Calculated properties

Q: What does r2SCAN meta-GGA give for Nb2VCN2 (P-3m1, #164) (remark: doubtful: a missing or small moment may come from starting with too little spin, or none)?
A: The volume is 10.2 Å³ per atom.

Task: estimate the PET-OMat-S (machine-learned potential) result for Pd5IrSi3 (I-4m2, #119).
Answer: volume 15.5 Å³ per atom

Task: estimate the SG4 result for Cd5PbSe4Te2 (P3m1, #156).
Answer: volume 31.8 Å³ per atom

Q: What does DFT (PBEsol) give for CuSnBaSe3 (P21/m, #11)?
A: The volume is 26.2 Å³ per atom.